DFT results

We ran r2SCAN+rVV10 on aminated m-HfO2(001) (3.8 μ-NH2/nm², 3.8 μ-OH/nm²) + 0.9 adsorbed HF/nm² (1.05 nm² slab cell) (remark: a rebuilt layer, which a real surface needn't reach; the starting surface has a lower form) and found that its mean atoms-in-molecules (AIM) charge by Bader partitioning for added F with Hf coordination number 2 is -0.79 e and its mean bonded F-Hf interatomic distance, added F attached to 2 Hf is 2.152 Å.